Simulation summary

formula	case	functional	remark	Ta-F distance in the transition state (breaking bond) [Å]	F-Si distance in the transition state (forming bond) [Å]	magnitude of the transition state's imaginary frequency (rigid slab) [cm-1]	net Bader charge on the adsorbate in the transition state [e]	zero-point correction to the forward barrier [eV]
TaF₅* + Si* → TaF₄* + SiF* at the Si-terminated (10-12) facet of TaSi₂ with 11.8 Si per nm² already preadsorbed	1.53 nm² surface supercell	rev-vdW-DF2	the barrier may be too low, as DFT didn't follow the whole path; DFT didn't follow the whole path	2.64	1.70	40	0.08	-0.01